With r2SCAN+D3(BJ), we obtain for C$_2$H$_8$ClN$_5$O (space group P-1) (ε = -4.5% along [001], all other strain components zero) a theoretical band gap of 4.68 eV.

Calculations on AlCsAsH (space group P3m1) with evGW@r2SCAN yield a theoretical band gap of 3.51 eV.

With DFT-PBEsol, we obtain for IrCr$_3$ (space group Pm-3m) a theoretical band gap of 0.00 eV. Experiment gives IrCr3 (Pm-3n) a band gap of 0 eV (a metal, no gap).

With BEEF-vdW, we obtain for Ni$_3$Sr$_2$O$_8$ (space group C2/m) a theoretical band gap of 0.56 eV.

With DFT (LDA), we obtain for NiAg8In5 (space group Amm2) (at 10 GPa) a theoretical band gap of 0.00 eV.

With rev-vdW-DF2, we obtain for Sc2CI2 (space group P-3m1) (-0.5% biaxial strain in the (0001) plane) a theoretical band gap of 0.00 eV.

With hybrid DFT (HSE06), we obtain for Al$_4$InPAs$_4$ (space group R3m) a theoretical band gap of 1.51 eV.

Calculations on BeHg$_5$S$_3$Se$_3$ (space group P3m1) with hybrid DFT (HSE06) yield a theoretical band gap of 0.25 eV.